Ag₁₇Mg₅₄ in Immm by r2SCAN meta-GGA => Bader partial charge averaged over Mg sites 1.24 e, Bader partial charge averaged over Ag sites -3.94 e
Zr5ZnSb2 in I4/mcm by r2SCAN meta-GGA => volume 21 Å3/atom
Li2Pd2Cd2InSn in P-4m2 by r2SCAN meta-GGA => small-sphere absorption in water over the 400–700 nm range 21 μm²/μm³, small-sphere absorption in water over the 700–1350 nm range 4.9 μm²/μm³
Al₂Ag₂Se₃S in C2 by r2SCAN meta-GGA => bulk modulus (K) 55.2 GPa
Rh₃Co in Pm3̄m by r2SCAN meta-GGA => small-sphere absorption in water over the 400–700 nm range 8.0 μm²/μm³, small-sphere absorption in water over the 700–1350 nm range 1.9 μm²/μm³
IrFe₆Ge in P4/mmm by r2SCAN meta-GGA => single-crystal elastic constant C11 285 GPa, single-crystal elastic constant C12 55.4 GPa, single-crystal elastic constant C13 149 GPa, single-crystal elastic constant C33 210 GPa, single-crystal elastic constant C44 106 GPa, single-crystal elastic constant C66 30.7 GPa
Zn₆IrRhSr₂ in R3̄m by r2SCAN meta-GGA => plasma energy 3.52 eV, r.m.s. Fermi speed 5.77 ×10⁵ m/s, ρλ 23.7 ×10⁻¹⁶ Ω m², ω_p,min 3.23 eV, largest principal plasma frequency 4.03 eV, ρλ along the most favorable axis 18.5 ×10⁻¹⁶ Ω m²
IrSr₂Si₃ in Fmmm by r2SCAN meta-GGA => Re ε_r at 633 nm wavelength -1.2, imaginary permittivity ε″ at 633 nm 7.9
Zn₂Nd in Imma by r2SCAN meta-GGA => small-sphere absorption in water over the 400–700 nm range 20 μm²/μm³, small-sphere absorption in water over the 700–1350 nm range 5.6 μm²/μm³
Ga₄Ag₃MgBa₂ in P4̄m2 by r2SCAN meta-GGA => Bader partial charge averaged over Ba sites 1.25 e, Bader partial charge averaged over Mg sites 1.37 e, Bader partial charge averaged over Ag sites -0.68 e, Bader partial charge averaged over Ga sites -0.46 e
Tb7RhI12 in R-3 by HSE06 hybrid DFT (remark: 4f levels left out) => calculated smallest direct gap 0.48 eV, calculated band gap including spin-orbit coupling 0.45 eV, calculated direct gap E_g,dir with spin-orbit coupling included 0.48 eV
SrCa2ZnN in P4/mmm by r2SCAN+rVV10 => wavelength of the reflectance dip 620 nm, dip reflectance 22 %